## ordered Ta2Se0.5Te0.5, two-dimensional crystal, uniaxial strain ε_yy = +2.25%, y in-plane and ⊥ shortest lattice vector
PET-OMAD-S (machine-learned potential) results
energy relative to the unstrained cell: 5.028 meV/atom
uniaxial stress, positive in tension: 3.765 N/m

## HfFe5Sn2Ge2 in Cm, no. 8, (100) biaxial strain, ε = +1%
PET-OMat-S (machine-learned potential) results
energy relative to the unstrained cell: 2.154 meV/atom
mean in-plane stress, positive in tension: 2.042 GPa

## Cd3S2Se in Cm, -1.5% biaxial strain in the (100) plane
MACE-MPA-0 (machine-learned potential) results
energy relative to the unstrained cell: 2.193 meV/atom
mean in-plane stress, positive in tension: -0.857 GPa

## MoSSe, sheet, +6% biaxial strain in its plane
PET-MAD-S 1.6 (machine-learned potential) results
energy relative to the unstrained cell: 89.67 meV/atom
mean in-plane stress, positive in tension: 7.316 N/m

## La4Rh3 in I-43d, no. 220, (110) biaxial strain, ε = +1%
MACE-MPA-0 (machine-learned potential) results
energy relative to the unstrained cell: 1.189 meV/atom
mean in-plane stress, positive in tension: 0.728 GPa

## ordered Mg0.5Zn0.5O in R-3m, no. 166, shear strain of +3.6% between the [11-20] and [1-100] directions
CHGNet 0.3.0 (machine-learned potential) results
energy relative to the unstrained cell: 2.778 meV/atom
shear stress: 2.405 GPa

## ordered Hg0.5Zn0.5S0.625Se0.375 in Cm, no. 8, uniaxial [100] strain of +3%, laterally clamped
MACE-MPA-0 (machine-learned potential) results
energy relative to the unstrained cell: 6.039 meV/atom
uniaxial stress, positive in tension: 2.553 GPa

## Mg2ZnO3 in P-3m1, -0.8% uniaxial strain along [1-100]
DFT-LDA results
energy relative to the unstrained cell: 0.527 meV/atom
uniaxial stress, positive in tension: -2.275 GPa

## Fe2P-type Pd2Si, uniaxial strain ∥ [1-100]: -1.2%
PET-MAD-S 1.6 (machine-learned potential) results
energy relative to the unstrained cell: 0.618 meV/atom
uniaxial stress, positive in tension: -1.142 GPa

## Pb2ZrSnO6 in Pmm2, no. 25, (010) biaxial strain, ε = +3.6%
PET-OMAD-S (machine-learned potential) results
energy relative to the unstrained cell: 23.99 meV/atom
mean in-plane stress, positive in tension: 6.811 GPa

## PdAu3 in I4/mmm, no. 139, uniaxial [001] strain of +1.5%, laterally clamped
EAM (force field) results
energy relative to the unstrained cell: 2.141 meV/atom
uniaxial stress, positive in tension: 2.741 GPa

## gray As, uniaxial [1-100] strain of +2.4%, laterally clamped
PBE+D4 results
energy relative to the unstrained cell: 6.036 meV/atom
uniaxial stress, positive in tension: 3.687 GPa

## zinc-blende ZnSe in F-43m, -2.25% biaxial strain in the (110) plane
DFT (PBE) results
energy relative to the unstrained cell: 8.443 meV/atom
mean in-plane stress, positive in tension: -2.565 GPa

## M'-YTaO4 in P2/c, +2.4% biaxial strain in the (001) plane, other dimensions held
PET-MAD-S 1.6 (machine-learned potential) results
energy relative to the unstrained cell: 13.96 meV/atom
mean in-plane stress, positive in tension: 7.088 GPa

## AuCo2BiO4 in C2/m, -3% biaxial strain in the (001) plane
DFT (PBEsol) results
remark: doubtful
energy relative to the unstrained cell: 20.59 meV/atom

## InTe in R3m, no. 160, (0001) biaxial strain, ε = -1.2%
PET-OMAD-S+D3(BJ) (machine-learned potential) results
energy relative to the unstrained cell: 1.962 meV/atom
mean in-plane stress, positive in tension: -0.780 GPa